| compound | case | theory | remark | result |
|---|---|---|---|---|
| unsupported 8-cation-layer (101) slab cleaved from ferroelectric o-HfO2 (Pca21) | bulk polarization along c, pristine surfaces | r2SCAN+rVV10 | not checked against measurements; it may have no barrier to the lower form; only metastable; the k-mesh can miss a band edge | ionisation energy (polarization's positive face) 4.12 eV; ionisation energy (polarization's negative face) 6.75 eV; electron affinity (polarization's positive face) 1.88 eV; electron affinity (polarization's negative face) 4.51 eV; calculated band gap (counting any surface states) 2.23 eV |
| unsupported 4-cation-layer (111) slab cleaved from ferroelectric o-ZrO2 (Pca21) | c as the polar axis, uptake of 4 H2O per surface plus transfer of 1 H⁺ from the positive to the negative surface, cell area 46 Å² | one-shot HSE06 on r2SCAN+rVV10 orbitals and geometries | this method missed its lab check; some molecules are loosely bound and turn easily; sensitive to the arrangement of H; the k-mesh can miss a band edge | ionisation energy (from the bulk band edge, polarization's positive face) 7.02 eV; ionisation energy (from the bulk band edge, polarization's negative face) 6.23 eV |
| unsupported 10-cation-layer (110) slab cleaved from ferroelectric o-Hf0.5Zr0.5O2 (Pca21) | polar axis along c, alternating Hf and Zr planes, clean surfaces | one-shot HSE06 on r2SCAN+rVV10 orbitals and geometries | not checked against measurements; the k-mesh can miss a band edge | ionisation energy (mean of both faces) 6.58 eV; electron affinity (mean of both faces) 1.37 eV; calculated band gap (counting any surface states) 5.21 eV |
| freestanding (100)-oriented brookite (Pbca) TiO2 film 6 cation layers thick | 4 adsorbed H2O per face per 28 Å² surface unit cell, indices based on a 9.2 × 5.4 × 5.1 Å unit cell | one-shot HSE06 on r2SCAN+rVV10 orbitals and geometries | not checked against measurements; some molecules are loosely bound and turn easily; sensitive to the arrangement of H; the k-mesh can miss a band edge | ionisation energy (mean of both faces) 7.41 eV |